Calculated properties

When AgNi3PdSn (space group R3m) is calculated with PET-OMat-S (machine-learned potential) (remark: doubtful: the cell and its end members may not have kept one structure), the enthalpy of mixing ΔH_mix from the F-43m end members AgNi4Sn and AgPd4Sn is 4.694 meV atom⁻¹.